Within rev-vdW-DF2, SiIN(CH$_3$)$_2$(ads) → N(CH$_3$)$_2$(ads) + SiI(ads) on C49-TiSi$_2$(021) (Si termination, a < c < b) is found to have a N-Si bond length in the transition state (breaking bond) of 2.44 Å, a ν‡ (magnitude of the imaginary frequency, fixed slab) of 110 cm⁻¹, a net adsorbate charge at the transition state from Bader analysis of -0.85 e and a ZPE correction to the forward barrier of -0.05 eV.
the dissociation of adsorbed SiN into adsorbed N and Si on Al-terminated RuAl(100) was studied in rev-vdW-DF2, where its N-Si bond length in the transition state (breaking bond) equals 3.04 Å, its ν‡ (magnitude of the imaginary frequency, fixed slab) equals 73 cm⁻¹, its net adsorbate charge at the transition state from Bader analysis equals -2.77 e and its ZPE correction to the forward barrier equals -0.02 eV.
the elementary step SiN(C(CH$_3$)(NCH$_3$))(CH$_3$)* → Si* + Me-amd* over Ru(10-15) (Me-amd: N,N'-dimethylacetamidinate) was studied in rev-vdW-DF2, where its N-Si bond length in the transition state (breaking bond) equals 2.42 Å, its ν‡ (magnitude of the imaginary frequency, fixed slab) equals 124 cm⁻¹, its net adsorbate charge at the transition state from Bader analysis equals 0.13 e and its ZPE correction to the forward barrier equals -0.05 eV.
Within rev-vdW-DF2, SiH$_2$N(CH$_3$)$_2$* → N(CH$_3$)$_2$* + SiH$_2$* on Ni-terminated δ-Ni$_2$Si(100) (b < a < c) is found to have a N-Si bond length in the transition state (breaking bond) of 2.79 Å, a ν‡ (magnitude of the imaginary frequency, fixed slab) of 122 cm⁻¹, a net adsorbate charge at the transition state from Bader analysis of -0.32 e and a ZPE correction to the forward barrier of -0.03 eV.